First-principles data

Within AM05, a neutral Hg vacancy in Mg3Cd2HgTe6 (P3m1) (48-atom cell, from the pure elements) (remark: doubtful: it includes the strain energy of another functional's geometry) is found to have an E_f of 2.07 eV. Within r²SCAN, MgLa₂Y (100) (C2/m, no. 12) (film 7.8 angstroms in thickness) is found to have an electron work function of 3.07 eV. Within HSE, a (010)-oriented film of Mn₃Fe₂Co (roughly 8 angstroms thick, using the ordered phase's crystallographic axes, outermost manganese atoms replaced by platinum) (remark: doubtful) is found to have an electron work function of 4.67 eV. Within MACE-MPA-0 (machine-learned potential), Hf2Ru6C (Fm-3m) is found to have an isotropic aggregate VP of 5.397 km s⁻¹, a polycrystalline shear wave velocity of 2.682 km s⁻¹ and an elastic-constant Debye temperature TD of 368.6 K. Within SevenNet-0 (machine-learned potential), CaY₂O₂ (I4/mmm, no. 139) (remark: doubtful: it relaxed to a cell whose proportions differ from the given one's by over 8%) is found to have an elastic stiffness coefficient c44 of 12.04 GPa, a Poisson's ratio (Hill) of 0.350, an isotropic aggregate VP of 4.413 km s⁻¹, a polycrystalline shear wave velocity of 2.122 km s⁻¹ and an elastic-constant Debye temperature TD of 244.2 K. Mg₄HfAg₅ (101) (P4/mmm, no. 123) (film 12.5 angstroms in thickness) was studied in r2SCAN+SOC, where its D(E) averaged from about 0.2 eV below to about 0.2 eV above EF equals 0.437 states/eV per atom. The (110) surface of ZnCN2 (I-42d) (6.2 Å film) was studied in HISS (remark: doubtful: the cells may differ in a second way, such as a distortion that only some of them made, so their differences needn't come from the stated change), where its IP equals 7.48 eV. CoSn₄ (100) (P4/nbm, no. 125) (film 6.2 angstroms in thickness) was studied in r²SCAN, where its magnetization M equals 0.18 Bohr magnetons per atom. Within GGA-PBEsol, zinc at the tin position (site 3 of 3) in ScFe₆Sn₆ (P6/mmm, no. 191) (sublattice concentration 1/18) is found to have a D(E) averaged from about 0.4 eV below to about 0.4 eV above EF of 0.832 states/eV per atom, a DOS spin polarization near EF of -28.07 %, a net μ_spin per cell of 34.54 Bohr magnetons and a maximum local spin moment of 2.107 Bohr magnetons. A neutral vacancy on the boron sublattice (site 5 of 6) in B₆As₅Sb (Pm, no. 6) (periodic cell with 48 atoms) was studied in r²SCAN, where its theoretical largest energy gap near the Fermi level equals 0.592 eV and its theoretical occupied-unoccupied gap equals 0.000 eV. The (110) surface of namansilite (NaMnSi₂O₆) (film 12.6 angstroms in thickness) was studied in r²SCAN, where its maximum local spin moment equals 3.443 Bohr magnetons. Within GGA-PBEsol, bromine at the tellurium position (site 3 of 3) in La₆GeTe₅ (C2/m, no. 12) (sublattice concentration 1/15) is found to have a D(E) averaged from about 0.4 eV below to about 0.4 eV above EF of 0.587 states/eV per atom.